First-principles data

With PBE, we obtain for Sr2RuNbO6 (space group I4/m, tetragonal) (+1.5% biaxial strain parallel to (001)) a V/N of 13.1 Å3/atom.
With PBE, we obtain for Mg2Cd3O5 (space group I-4m2, tetragonal) (under 12 GPa pressure) a V/N of 13.5 Å3/atom.